[hybrid DFT (HSE06)] NaLiHgF6 (P312, #149): formation energy = -1.65 eV per atom
[rMS-RPBEl] MgAgSn2 (P4/mmm, #123): density of states within about 0.2 eV of the Fermi level = 0.353 states/eV per atom, mean Fermi velocity = 10.55 10⁵ m/s
[DFT (r2SCAN)] W3SiGe5 (C2, #5), +5.4% shear strain between [001] and [010]: energy relative to the unstrained cell = 14.73 meV/atom, shear stress = 5.930 GPa
[DFT (r2SCAN)] Ti2NiSi (P4/mmm, #123): density = 5.562 g/cm³, mean distance to the nearest neighbour = 2.656 Å, lattice constant a = 3.756 Å, lattice constant c = 3.862 Å, mean distance from the Ti site to its 12 nearest neighbours = 2.681 Å